First-principles data

DFT (PBEsol) gives the B2NP(11-20) surface (P3m1) (8.6 Å slab) an average nearest-neighbor distance of 1.626 Å, a z_max − z_min of the slab's atomic positions of 8.030 Å and a closest atom–atom distance of 1.446 Å. RPBE predicts that the monoclinic gallium oxide(100) surface (6.0 Å slab) (remark: doubtful: it includes the strain energy of another functional's geometry) has a surface energy σ of 0.29 J/m². DFT (PBEsol) gives a (100) surface slab of zirconia (ZrO2) (ca. 8 Å thick, outermost oxygen exchanged for selenium) an average nearest-neighbor distance of 2.332 Å, a geometric thickness (center to center of the outermost atoms) of 7.797 Å and a nearest-neighbor distance between a substituted site and the rest of the film of 2.879 Å. DFT (PBEsol) predicts that the C2TiZr(010) surface (Pmmn) (4.6 Å slab) (remark: doubtful: it includes the strain energy of another functional's geometry) has a surface energy σ of 1.85 J/m². DFT (PBE) predicts that a neutral In antisite on the Y site in Ga2InO6Y (R3) (relative to the pure elements, supercell of 40 atoms) has an E_form of 4.76 eV. DFT (PBE) predicts that β-yttrium disilicate has a directionally averaged hole effective mass (harmonic mean) of 2.580 mₑ. WC gives C at the N position (site 1 of 2) in β-germanium nitride (P6_3/m) (1 out of 16) (remark: doubtful: it includes the strain energy of another functional's geometry) a substitution energy E_sub of 2.95 eV. DFT-LDA gives Sb at the Sn position in Se4SnTa (P-3m1) (1 out of 4) a near-Fermi-level density of states (DOS, window half-width ≈ 0.4 eV) of 0.396 states/eV per atom. DFT (PBEsol) gives a (110) film of LaAu (about 10 Å thick, with Sc for the outermost La) a WF of 3.49 eV. r2SCAN meta-GGA predicts that rock salt hafnium carbide (Fm-3m) has an average volume per atom of 12.4 A^3/atom. DFT (PBE) gives the (001) surface of Ti3CN2 (Immm) (13.6 Å film) a WF of 2.94 eV. PBE+D3(BJ) predicts that an atomically thin sheet of PdPtSe2Te2 (Pm) (2-layer) (remark: doubtful) has a WF of 5.27 eV. PBEsol0 gives marcasite-type ruthenium diarsenide (Pnnm) (remark: doubtful) a calculated largest energy gap near the Fermi level of 1.722 eV and a calculated gap between the highest occupied and lowest unoccupied levels of 1.722 eV. Experimentally, it has a band gap of 0.8 eV. r2SCAN meta-GGA gives the L12 Pt3Zn(111) surface (Pm-3m) (8.9 Å slab) a near-Fermi-level density of states (DOS, window half-width ≈ 0.2 eV) of 0.832 states/eV per atom. DFT (PBEsol) gives the HfN2Ti(11-20) surface (P-6m2) (4.5 Å slab) a surface energy σ of 2.91 J/m². HSE03 predicts that the Ba3Cd2Sb4(010) surface (C2/m) (4.9 Å slab) has an IP of 3.48 eV.